Calculated properties

formula  space group  system  method  remark  result
Y5TiN6  C2/m  -  GGA-PBEsol  -  heat of formation -1.8 eV/atom
tetragonal CdZn₄O₅ (cadmium zinc oxide)  I4̄  -  DFT-LDA  doubtful: it includes the strain energy of another functional's geometry  heat of formation -1.6 eV/atom
rhombohedral Ga₇P₆As  R3  substitutional cadmium impurity at the gallium site (CdGa) (site 3 of 3), 1 in 14  r2SCAN meta-GGA  -  unit-cell parameter a 10.29 angstrom; c-axis length 9.573 angstrom; average of the 4 shortest interatomic distances from the doping site 2.522 angstrom; relative change in volume per atom 1.469 %
monoclinic Hf₂ZrSnSe₈ (hafnium zirconium tin selenide)  P2/m  -  rVV10  -  unit-cell parameter a 6.699 angstrom; b lattice parameter 3.819 angstrom; c-axis length 12.35 angstrom